Within DFT-HSE06, a Ru interstitial (Ruᵢ) in elemental silicon (charge -1, spin 1/2, about D2d symmetry, nucleus: Si with 4 Si at 2.35 to 2.38 Å and 1 Ru at 2.68 Å, 2.68 Å from the atom with the most spin, mean of 2 alike) (remark: the isotropic part lacks core polarization) is found to have an isotropic hyperfine interaction with the ²⁹Si nucleus of -6.59 MHz and a silicon-29 dipolar hyperfine coupling constant (A∥ − A_iso)/2 of -0.26 MHz.